DFT-r2SCAN gives the (10-17) surface of KBiS2 (R-3m) an E_surf of 0.3 J/m2.
DFT-r2SCAN gives the (10-10) surface plane of CaCu5-type LaNi5 an E_surf of 1.8 J/m2.
DFT-r2SCAN gives the (001) surface plane of tetragonal MoZnAl2 (I-4m2) an E_surf of 2.1 J/m2.
DFT-r2SCAN gives the (001) surface plane of monoclinic Ag2SiS3 (P21/c) (remark: may be polar) an E_surf of 0.7 J/m2.
DFT-r2SCAN gives the (101) surface of scheelite SrWO4 (I41/a) an E_surf of 0.7 J/m2.
DFT-r2SCAN gives the (111) surface plane of orthorhombic TcP3 (Pnma) an E_surf of 1.4 J/m2.
DFT-r2SCAN predicts that the (21-30) surface plane of hexagonal Au5Tl (P6/mmm) has an E_surf of 0.7 J/m2.
DFT-r2SCAN gives the (031) surface plane of cementite-type Co3C an E_surf of 2.0 J/m2.
DFT-r2SCAN gives the (001) surface plane of tetragonal SrPd2Ge2 (I4/mmm) an E_surf of 1.0 J/m2.
DFT-r2SCAN gives the (100) surface plane of tetragonal Sr2RuNbO6 (I4/m) an E_surf of 1.4 J/m2.
DFT-r2SCAN predicts that the (112) surface of Ti2Si (I4/mcm) has an E_surf of 2.4 J/m2.
DFT-r2SCAN predicts that the (221) surface plane of orthorhombic Mn5Co3 (Cmmm) has an E_surf of 2.3 J/m2.
DFT-r2SCAN gives the (10-11) surface plane of hexagonal Ti2Ge (P-62m) an E_surf of 2.1 J/m2.
DFT-r2SCAN gives the (010) surface of Al5Si (Cmmm) an E_surf of 0.9 J/m2.
DFT-r2SCAN gives the (023) surface of Hf4GaN2 (Cmcm) an E_surf of 2.0 J/m2.
DFT-r2SCAN gives the (105) surface of Sr3In2O5F2 (I4/mmm) (remark: perhaps lowered by a distortion) an E_surf of 0.9 J/m2.
DFT-r2SCAN predicts that the (10-11) surface plane of hexagonal NaBaAs (P-62m) has an E_surf of 0.6 J/m2.
DFT-r2SCAN gives the (011) surface of Li3BiO4 (P2/c) an E_surf of 0.8 J/m2.
DFT-r2SCAN predicts that the (100) surface plane of monoclinic PtP2 (C2/c) has an E_surf of 1.1 J/m2.
DFT-r2SCAN gives the (110) surface plane of tetragonal TiZn2Sn (P4/mmm) an E_surf of 1.0 J/m2.
DFT-r2SCAN predicts that the (210) surface plane of tetragonal Ti8AlC4 (I4/m) has an E_surf of 2.4 J/m2.
DFT-r2SCAN predicts that the (111) surface plane of cubic La12Ni6Zn (Im-3) (treated as non-magnetic) has an E_surf of 0.8 J/m2.
DFT-r2SCAN predicts that the (110) surface plane of tetragonal SrAg2Ge2 (I4/mmm) has an E_surf of 0.9 J/m2.
DFT-r2SCAN predicts that the (100) surface plane of orthorhombic Sr3Ni4Zn4 (Immm) (treated as non-magnetic) has an E_surf of 0.8 J/m2.